Calculated properties

r2SCAN meta-GGA gives a (001)-oriented surface of barium niobium nitride Ba2NbN3 (space group C2/c) (top layer N, then Ba) a surface energy σ of 0.7 J m-2.